zirconium tungsten boride ZrWB2 in Amm2 by r²SCAN -> plasma energy ħω_p 3.30 eV, rms electron group velocity at E_F 5.15 ×10⁵ m/s, λ × ρ_0 24.8 ×10⁻¹⁶ Ω m², minimum plasma frequency 2.87 eV, maximum plasma frequency 3.80 eV, resistivity × MFP along the best axis 19.4 ×10⁻¹⁶ Ω m²